Calculated properties

When rhombohedral Bi2AuTe5 [#166] is calculated with r²SCAN+rVV10, the net magnetic moment μ is 0.0 μ_B/atom.
We ran r²SCAN on the (11-20) surface of rhombohedral MgWN2 [#160] and found that its VBM depth below vacuum is 4.1 eV.